Simulation summary

ThCuPO [P4/nmm]; r2SCAN+rVV10; calculated density 9.13 g/cm³; decomposition energy ΔEd (compound minus competing phases) -54 meV per atom; cohesive energy Ec 6.43 eV atom⁻¹; total density of states (TDOS) at EF 0.04 per eV per atom
LaMgRh₂ [Fm3̄m]; r²SCAN; calculated density 8.07 g/cm³; decomposition energy ΔEd (compound minus competing phases) 101 meV per atom; cohesive energy Ec 4.67 eV atom⁻¹; total density of states (TDOS) at EF 0.44 per eV per atom
Li₄PdHg₂Cd [R3m]; r²SCAN; calculated density 8.01 g/cm³; decomposition energy ΔEd (compound minus competing phases) 31 meV per atom; cohesive energy Ec 1.90 eV atom⁻¹; total density of states (TDOS) at EF 0.29 per eV per atom
CaGeSb₂ [P4/mmm]; PBEsol; calculated density 6.08 g/cm³; total density of states (TDOS) at EF 0.58 per eV per atom
Mg₂PdGa₃ [Cmcm]; r²SCAN; calculated density 5.96 g/cm³; decomposition energy ΔEd (compound minus competing phases) 21 meV per atom; cohesive energy Ec 3.04 eV atom⁻¹; total density of states (TDOS) at EF 0.30 per eV per atom
IrP₂ [P2₁/c]; r²SCAN; calculated density 9.22 g/cm³; decomposition energy ΔEd (compound minus competing phases) -137 meV per atom; cohesive energy Ec 5.46 eV atom⁻¹ [observed: density 9.32 g/cm³ (300 K)]
NaCl-type ZrP; r²SCAN; calculated density 5.48 g/cm³; decomposition energy ΔEd (compound minus competing phases) 44 meV per atom; cohesive energy Ec 6.05 eV atom⁻¹; total density of states (TDOS) at EF 0.45 per eV per atom [observed: density 5.43 g/cm³ (α, X-ray)]
Pd2AgH2 [P3m1]; r²SCAN; calculated density 9.72 g/cm³; decomposition energy ΔEd (compound minus competing phases) 11 meV per atom; total density of states (TDOS) at EF 0.25 per eV per atom
LiRaF₃ [R3̄m]; r2SCAN+rVV10; calculated density 7.23 g/cm³; decomposition energy ΔEd (compound minus competing phases) 8 meV per atom; cohesive energy Ec 4.98 eV atom⁻¹
BaCaP [Pnma]; LDA; calculated density 3.46 g/cm³; total density of states (TDOS) at EF 0.60 per eV per atom
hexagonal LaPO₄; r²SCAN; calculated density 3.97 g/cm³; decomposition energy ΔEd (compound minus competing phases) 36 meV per atom; cohesive energy Ec 6.38 eV atom⁻¹ [observed: LaPO4 (monazite, P21/c): density 5.08 g/cm³ (calculated from cell)]
ScTiB₂C [R3m]; r²SCAN; calculated density 4.14 g/cm³; decomposition energy ΔEd (compound minus competing phases) 50 meV per atom; cohesive energy Ec 6.63 eV atom⁻¹; total density of states (TDOS) at EF 0.26 per eV per atom
Ba₂UO₂Br₂F₄ [C2/m]; r²SCAN; calculated density 5.57 g/cm³; decomposition energy ΔEd (compound minus competing phases) 43 meV per atom; cohesive energy Ec 5.36 eV atom⁻¹
B3 BeS; r²SCAN; calculated density 2.36 g/cm³; decomposition energy ΔEd (compound minus competing phases) -1222 meV per atom; cohesive energy Ec 4.60 eV atom⁻¹ [observed: density 2.36 g/cm³ (cubic, 298 K), cohesive energy 199.7 kcal/mol]
InSbSe [P3̄m1]; r2SCAN+rVV10; calculated density 5.65 g/cm³; cohesive energy Ec 3.13 eV atom⁻¹; total density of states (TDOS) at EF 0.042 per eV per atom
Li₃NiMnO₅ [C2/m]; r2SCAN+U; calculated density 4.30 g/cm³; decomposition energy ΔEd (compound minus competing phases) 17 meV per atom
Heusler Cu₂TiIn; r²SCAN; calculated density 8.08 g/cm³; cohesive energy Ec 3.87 eV atom⁻¹; total density of states (TDOS) at EF 0.45 per eV per atom
Lu₃H₄Br₂ [P3̄m1]; r2SCAN+rVV10; calculated density 8.09 g/cm³; decomposition energy ΔEd (compound minus competing phases) 5 meV per atom; cohesive energy Ec 4.06 eV atom⁻¹; total density of states (TDOS) at EF 0.13 per eV per atom
Nb3Te [Pm-3n]; r2SCAN+rVV10; calculated density 9.30 g/cm³; decomposition energy ΔEd (compound minus competing phases) 0 meV per atom; cohesive energy Ec 5.97 eV atom⁻¹; total density of states (TDOS) at EF 0.50 per eV per atom
SrMg₂Ir₂ [I4/mmm]; r²SCAN; calculated density 8.18 g/cm³; decomposition energy ΔEd (compound minus competing phases) 76 meV per atom; cohesive energy Ec 4.18 eV atom⁻¹; total density of states (TDOS) at EF 0.17 per eV per atom
SrCa₂Rh [Pnma]; r²SCAN; calculated density 3.56 g/cm³; decomposition energy ΔEd (compound minus competing phases) 35 meV per atom; cohesive energy Ec 3.10 eV atom⁻¹; total density of states (TDOS) at EF 0.57 per eV per atom
MgC₂O₄ [P2₁/c]; r2SCAN+rVV10; calculated density 2.70 g/cm³; decomposition energy ΔEd (compound minus competing phases) 96 meV per atom; cohesive energy Ec 5.91 eV atom⁻¹
RbBe₂F₅ [C2]; r²SCAN; calculated density 2.77 g/cm³
PtB [P3̄m1]; r²SCAN; calculated density 14.29 g/cm³; decomposition energy ΔEd (compound minus competing phases) 480 meV per atom; cohesive energy Ec 5.67 eV atom⁻¹; total density of states (TDOS) at EF 0.39 per eV per atom [observed: PtB (P63/mmc): density 17.253 g/cm³ (X-ray)]
MgZn2-type YbMg₂; r²SCAN; calculated density 4.57 g/cm³; cohesive energy Ec 1.94 eV atom⁻¹; total density of states (TDOS) at EF 0.929 per eV per atom
K₂Hf₂CBi₂ [I4/mmm]; LDA; calculated density 7.99 g/cm³; total density of states (TDOS) at EF 0.29 per eV per atom
Cr₃GaN [P4̄m2]; r²SCAN; calculated density 6.35 g/cm³; decomposition energy ΔEd (compound minus competing phases) 41 meV per atom; cohesive energy Ec 3.97 eV atom⁻¹; total density of states (TDOS) at EF 0.48 per eV per atom
Li₃Ni₂Si₂ [R3̄m]; r²SCAN; calculated density 3.92 g/cm³; decomposition energy ΔEd (compound minus competing phases) -29 meV per atom; cohesive energy Ec 3.77 eV atom⁻¹; total density of states (TDOS) at EF 0.31 per eV per atom
Sc₂(SCN)₄S [C2/m]; LDA; calculated density 2.12 g/cm³
S₂Br₂ [Aea2]; r2SCAN+rVV10; calculated density 3.25 g/cm³; decomposition energy ΔEd (compound minus competing phases) -22 meV per atom; cohesive energy Ec 2.33 eV atom⁻¹
LiMgIn₂ [P4/mmm]; r²SCAN; calculated density 5.06 g/cm³; decomposition energy ΔEd (compound minus competing phases) 17 meV per atom
AuSeCl [P21/c]; r2SCAN+D4; calculated density 6.64 g/cm³